Simulation summary

## triclinic C9H16Cl2NO8Pr in P-1
r2SCAN+rVV10 results
remark: 4f levels left out
∂Eg/∂p: 35.5 meV/GPa
computed dE_g/d ln V: -0.78 eV
computed direct band gap deformation potential ∂Eg,dir/∂ln V: -0.68 eV
B: 21.9 GPa